Computed values

| formula | space group | system | method | result |
|---|---|---|---|---|
| Al$_2$CuCo | P4/mmm, no. 123 | at a pressure of 2.5 GPa | LAK | density of states N(E) averaged over approximately E$_F$ ± 0.2 eV 0.435 states/eV per atom |
| NiPtSi | F$\bar{4}$3m, no. 216 | - | LDA | density of states N(E) averaged over approximately E$_F$ ± 0.2 eV 0.492 states/eV per atom; average Fermi velocity 5.812 10⁵ m/s |
| dhcp Pd | P63/mmc | +2% biaxial strain in the (0001) plane | GGA-PBE | density of states N(E) averaged over approximately E$_F$ ± 0.2 eV 2.316 states/eV per atom; average Fermi velocity 2.100 10⁵ m/s; strain energy 9.060 meV/atom; ⟨σ$_∥$⟩ (tension positive) 4.405 GPa |
| Ir$_3$Ta | Pm$\bar{3}$m, no. 221 | same cell size and shape as HfIr$_3$ | GGA-PBEsol | density of states N(E) averaged over approximately E$_F$ ± 0.2 eV 0.370 states/eV per atom; average Fermi velocity 5.967 10⁵ m/s |